crystal & space group & functional & remark & magnetization M [μB/atom] \\
\hline
monoclinic SrLaTa2O3N3 & Pc & r²SCAN+rVV10 & - & 0.00 \\
monoclinic KV3O7 & C2/m & r²SCAN+U & the magnetic order is undecided & 0.18 \\
tetragonal NaSr7Cu8O16 & I4/mmm & r²SCAN+U & - & 0.00 \\
tetragonal ordered AgIn0.5Ga0.5Te2 & I-4 & r2SCAN & - & 0.00 \\